Simulation summary

- trigonal SrReTeO$_6$ in P312: DFT (PBEsol) softest optical mode frequency at q = 0 (negative if unstable) -119.3 1/cm
- Ba2ZrSnO6 in P4/mmm: SevenNet-l3i5 (machine-learned potential) softest optical mode frequency at q = 0 (negative if unstable) 79.41 1/cm
- Ni3FePt4 in P4/mmm: PET-OMat-S (machine-learned potential) softest optical mode frequency at q = 0 (negative if unstable) 53.00 1/cm
- Pb2AlTaO6 in P4/mmm: DFT (LDA) softest optical mode frequency at q = 0 (negative if unstable) 60.39 1/cm
- tetragonal YAuZn$_2$Ge in I4mm: DFT (PBEsol) softest optical mode frequency at q = 0 (negative if unstable) 68.94 1/cm
- monoclinic C$_4$H$_3$BrN$_2$ in P2$_1$/c, under 1 GPa: HSE06+D3(BJ) softest optical mode frequency at q = 0 (negative if unstable) 27.45 1/cm
- rhombohedral CuAlTe$_2$ in R3m: MACE-MPA-0 (machine-learned potential) softest optical mode frequency at q = 0 (negative if unstable) 40.33 1/cm
- tetragonal LaLu$_2$Co$_2$B$_2$O$_3$ in I4/mmm: PET-MAD-S 1.6 (machine-learned potential) softest optical mode frequency at q = 0 (negative if unstable) -113.5 1/cm
- orthorhombic In$_2$GaAlSb$_4$ in Amm2, under biaxial strain of +1% in the (001) plane, other dimensions fixed: MACE-MPA-0 (machine-learned potential) softest optical mode frequency at q = 0 (negative if unstable) 37.29 1/cm
- trigonal Ga$_2$Al$_2$SbAs$_3$ in P3m1: DFT (PBEsol) softest optical mode frequency at q = 0 (negative if unstable) 42.49 1/cm
- YAg in Cmcm: optB88-vdW softest optical mode frequency at q = 0 (negative if unstable) 82.61 1/cm
- FeCoPt in Pnma: PET-OMat-S (machine-learned potential) softest optical mode frequency at q = 0 (negative if unstable) 86.43 1/cm
- tetragonal Pd$_2$AuSn in P4/mmm: PET-OMat-S (machine-learned potential) softest optical mode frequency at q = 0 (negative if unstable) 73.96 1/cm
- CuHgTlTe3 in Cm: MACE-MPA-0 (machine-learned potential) softest optical mode frequency at q = 0 (negative if unstable) 28.51 1/cm
- rhombohedral Ca$_2$PtNi$_3$ in R$\bar{3}$m: HISS softest optical mode frequency at q = 0 (negative if unstable) 111.8 1/cm
- tetragonal Ta$_3$Ir$_4$Co in P4/mmm: MACE-MPA-0 (machine-learned potential) softest optical mode frequency at q = 0 (negative if unstable) 44.89 1/cm
- hexagonal Lu in P6$_3$/mmc: SevenNet-l3i5 (machine-learned potential) softest optical mode frequency at q = 0 (negative if unstable) 56.39 1/cm
- trigonal CuPt$_3$Au$_3$In$_3$ in P3m1: PET-OMat-S (machine-learned potential) softest optical mode frequency at q = 0 (negative if unstable) 28.60 1/cm
- triclinic Au$_2$InAlSSe$_3$ in P1: PET-OMAD-S (machine-learned potential) softest optical mode frequency at q = 0 (negative if unstable) 44.19 1/cm
- tetragonal CoNi$_{12}$Ag$_3$ in P4/mmm: DFT (PBEsol) softest optical mode frequency at q = 0 (negative if unstable) 73.76 1/cm
- tetragonal TiAlV$_2$Pd$_{12}$ in I4/mmm: MACE-MPA-0 (machine-learned potential) softest optical mode frequency at q = 0 (negative if unstable) 41.62 1/cm
- cubic NaBaHfNbO$_6$ in F$\bar{4}$3m: DFT (PBEsol) softest optical mode frequency at q = 0 (negative if unstable) -45.72 1/cm, average ε$_∞$ 5.106, orientationally averaged refractive index in the long-wavelength limit 2.260, n$_e$ − n$_o$ 0.000
- Ta2W3Al2 in R-3m: PET-OMat-S (machine-learned potential) softest optical mode frequency at q = 0 (negative if unstable) 92.82 1/cm
- LiScRhSb in F-43m: SevenNet-0 (machine-learned potential) softest optical mode frequency at q = 0 (negative if unstable) 118.9 1/cm
- cubic Mg$_6$TiO$_8$ in Fm$\bar{3}$m, +2% uniaxial deformation along [001]: hybrid DFT (HSE06) softest optical mode frequency at q = 0 (negative if unstable) 179.2 1/cm
- C12H16Cl4N2O6Pt in P-1: PET-MAD-S 1.6+D3(BJ) (machine-learned potential) softest optical mode frequency at q = 0 (negative if unstable) 37.35 1/cm
- PbOsF6 in R-3: DFT (r2SCAN) (remark: doubtful: the run may have ended in a false, metastable or unconverged electronic or spin state) softest optical mode frequency at q = 0 (negative if unstable) -950.5 1/cm
- AgCu2PTe4 in I-42m: WC softest optical mode frequency at q = 0 (negative if unstable) 33.29 1/cm
- monoclinic Co$_3$Ni$_2$Cu$_2$ in C2/m: EAM (force field) softest optical mode frequency at q = 0 (negative if unstable) 109.7 1/cm
- monoclinic Nb$_3$Ni$_2$AgAl$_{15}$ in Cm: SevenNet-0 (machine-learned potential) softest optical mode frequency at q = 0 (negative if unstable) 38.36 1/cm
- orthorhombic HfNiSi$_3$ in Cmmm: DFT (PBEsol) softest optical mode frequency at q = 0 (negative if unstable) 62.61 1/cm
- BeHg3S4 in P-43m: MACE-MPA-0 (machine-learned potential) softest optical mode frequency at q = 0 (negative if unstable) 28.77 1/cm